Formula & Space group & Functional & Result \\
\hline
tetragonal Ca$_6$AgIn$_2$ & P4$_2$/mnm, #136 & r2SCAN & interband ε2 (0.5 eV) 59; interband ε2 (0.75 eV) 53; interband ε2 (1 eV) 56; interband ε2 (1.25 eV) 35; interband ε2 (1.5 eV) 25; interband ε2 (2 eV) 12 \\
monoclinic TaSbSe$_4$ & C2/m, #12 & r²SCAN+rVV10 & interband ε2 (3 eV) 8.1; interband ε2 (5 eV) 12 \\
tetragonal Zr$_2$AgIn & I4/mmm, #139 & r2SCAN & interband ε2 (0.5 eV) 37; interband ε2 (0.75 eV) 35; interband ε2 (1 eV) 26; interband ε2 (1.25 eV) 18; interband ε2 (1.5 eV) 16; interband ε2 (2 eV) 14 \\
tetragonal NbZn & P4/mmm, #123 & r2SCAN & interband ε2 (0.5 eV) 33; interband ε2 (0.75 eV) 25; interband ε2 (1 eV) 23; interband ε2 (1.25 eV) 21; interband ε2 (1.5 eV) 19; interband ε2 (2 eV) 18 \\
cubic ScTaRuRh & F$\bar{4}$3m, #216 & r2SCAN & interband ε2 (3 eV) 17; interband ε2 (5 eV) 15 \\
tetragonal Ba$_2$In$_4$GaSn$_3$ & P$\bar{4}$m2, #115 & r2SCAN & interband ε2 (3 eV) 15; interband ε2 (5 eV) 4.5 \\
tetragonal NbPd$_3$Al$_2$ & P4/mmm, #123 & r2SCAN & interband ε2 (0.5 eV) 48; interband ε2 (0.75 eV) 30; interband ε2 (1 eV) 19; interband ε2 (1.25 eV) 16; interband ε2 (1.5 eV) 13; interband ε2 (2 eV) 9.6 \\
tetragonal Sr$_2$CuAu$_4$Al$_3$ & P$\bar{4}$m2, #115 & r2SCAN & interband ε2 (0.5 eV) 87; interband ε2 (0.75 eV) 52; interband ε2 (1 eV) 39; interband ε2 (1.25 eV) 29; interband ε2 (1.5 eV) 24; interband ε2 (2 eV) 13 \\
filled skutterudite CaRu$_4$P$_{12}$ & - & r2SCAN & interband ε2 (0.5 eV) 23; interband ε2 (0.75 eV) 22; interband ε2 (1 eV) 15; interband ε2 (1.25 eV) 7.9; interband ε2 (1.5 eV) 7.3; interband ε2 (2 eV) 4.2 \\
orthorhombic ordered Hf$_{0.5}$Zr$_{0.5}$Rh & Amm2, #38 & r2SCAN & interband ε2 (0.5 eV) 72; interband ε2 (0.75 eV) 43; interband ε2 (1 eV) 26; interband ε2 (1.25 eV) 19; interband ε2 (1.5 eV) 20; interband ε2 (2 eV) 23 \\
tetragonal Ca$_2$Pt$_4$Ga$_3$Ge & P$\bar{4}$m2, #115 & r2SCAN & interband ε2 (3 eV) 6.4; interband ε2 (5 eV) 6.3 \\
Y2NiAg & Amm2 & r2SCAN & interband ε2 (3 eV) 8.9; interband ε2 (5 eV) 4.5 \\